Simulation summary

Y3In2N5 [R-3m] by DFT (r2SCAN) => calculated smallest direct gap 2.075 eV
L21 MnRh₂Sn(110), d_slab = 6.6 Å by DFT (PBEsol) => work function 4.59 eV
AsBrW [P6₃mc], sheet, 1-layer-thick film by PBE0@PBE => calculated smallest direct gap 2.139 eV
AlGaN₆Sc₄ [Cmmm] by DFT (PBEsol) => volume 10.5 Å³/atom